{"formula": "gas-phase reaction HfI4 + HOSiH2OSiH2OH → Hf(OSiH2OSiH2OH)I3 + HI", "case": "second reactant: a molecular model of a pair of neighbouring silanols; surface modeled: silica", "xc": "ωB97X-D3(BJ)", "remark": "the new group bends back onto the metal, which a surface may not allow", "length of the newly formed Hf–O bond in the first product [Å]": 1.92, "Mayer bond order between the newly bonded Hf and O atoms in the first product": 1.08, "length of the newly formed H–O bond in the first product [Å]": 0.97, "Mayer bond order between the newly bonded H and O atoms in the first product": 0.89, "first product's Hirshfeld charge on hafnium [e]": 0.54}
{"formula": "MFM capacitor at 0 V (ferroelectric: tetragonal P4mm BaTiO₃ (001), both electrodes: Pt (001))", "case": "21 cation planes thick, ending in TiO2, fcc Pt strained to fit the film, abrupt single-domain model", "xc": "spin-polarized r²SCAN+rVV10 on geometries relaxed without spin", "remark": "the same calculation in r2SCAN+rVV10 missed its lab check; carriers spilled into the film in r2SCAN+rVV10, so barriers and fields reflect a pinned band edge, not the interface; includes any change in the interface's bonding", "n-type Schottky barrier for P away from the electrode relative to P toward it [eV]": 0.59}
{"formula": "gas-phase dissociative ionization e⁻ + AlCpH → AlCp + H⁺ + 2 e⁻", "xc": "r²SCAN-D4//ωB97X-D3(BJ)", "remark": "not checked against measurements", "0 K thermochemical threshold energy [eV]": 15.00}
{"formula": "c-BN", "case": "point defect Sc_B, charge-state-specific ground-state geometry", "xc": "r²SCAN", "remark": "not checked against measurements", "one third of the trace of the isotropic elastic dipole tensor, Tr(P)/3, in the 0 charge state (positive if the defect expands the lattice) [eV]": 33.2}
{"formula": "gaseous ZnEt(NCO)", "case": "name: ethyl(isocyanato)zinc", "xc": "ωB97M-V//ωB97X-D3(BJ)", "energy change of the cation on relaxation from the neutral geometry [eV]": -0.75}
{"formula": "CH3NCH2 adsorbed on Si-terminated PtSi(011) (axes b < a < c)", "xc": "detailed balance with unit sticking on optB88-vdW//rev-vdW-DF2", "remark": "the same calculation in rev-vdW-DF2 missed its lab check on binding energies", "log10(k_des/s⁻¹) at 200 °C": -2.7, "log10(k_des/s⁻¹) at 300 °C": 0.8, "log10(k_des/s⁻¹) at 400 °C": 3.2}
{"formula": "W(110) with adsorbed GaCl₃ and no other surface species or termination layer", "case": "molecular adsorption, coverage 0.88 nm⁻²", "xc": "r²SCAN+rVV10", "remark": "at best metastable, as a reacted form is lower in r2SCAN+rVV10", "shortest Cl(adsorbate)-W(surface) bond length [Å]": 2.71, "shortest Ga(adsorbate)-W(surface) bond length [Å]": 2.62, "largest Ga-Cl bond length change upon adsorption [Å]": 0.209}
{"formula": "one Cu adatom on Cu(100) with substitutional Co at x = 0.25 in the first atomic layer", "xc": "transition-state theory on PBEsol", "remark": "not checked against measurements; the added element's arrangement is assumed; the prefactor is assumed, and may be tenfold off", "kex per path, adatom ↔ surface atom (T = 25 °C) [s⁻¹]": 0.065, "kex per path, adatom ↔ surface atom (T = 100 °C) [s⁻¹]": 38, "kex per path, adatom ↔ surface atom (T = 250 °C) [s⁻¹]": 54000, "kex per path, adatom ↔ surface atom (T = 400 °C) [s⁻¹]": 3e+06}
{"formula": "methylated a-SiO₂ (SiOCH model) with 2.8 Si-CH₃ and 1.4 OH per nm²", "case": "reaction [C4H12NSi]* + Ru(acac)2(CO)2 → [C4H12NSi]Ru(acac)2(CO)* + CO (Ru(acac)2(CO)2 = bis(acetylacetonato)dicarbonylruthenium) at a full inhibitor layer of bis(dimethylamino)dimethylsilane (bound by SiMe2(NMe2)2 + H* → SiC4H12N* + C2H7N; 0.7 per nm²), cell footprint 1.45 nm²", "xc": "optB88-vdW//r²SCAN+rVV10", "remark": "not checked against measurements; one patch of a glass that a learned potential made; the slab may have a lower form", "ETS relative to the separated reactants [eV]": 1.12, "Ea from the adsorbed state [eV]": 2.22, "final-state energy with products adsorbed, relative to reactants at infinite separation [eV]": 0.07, "ΔE, separated reactants → separated products [eV]": 0.25}
{"formula": "step with initial state CF* and final state C* + F* on Ir (211)", "xc": "rev-vdW-DF2", "remark": "not checked against measurements", "ΔE of reaction with adsorbates at infinite separation [eV]": -0.16}
{"formula": "reaction cyclo[CH2CH2CH2CHCHCH]* → chd* + H* on Si-terminated C49-TiSi2(021) (axes a < c < b)", "case": "chd: 1,3-cyclohexadiene", "xc": "rev-vdW-DF2", "remark": "not checked against measurements; the surface itself rearranges", "ΔE of reaction with adsorbates at infinite separation [eV]": 0.17}
{"formula": "O on Cl's site in free-standing monolayer ZrNCl (β)", "xc": "rev-vdW-DF2", "q at EF = E_VBM + Eg/2 [e]": -1}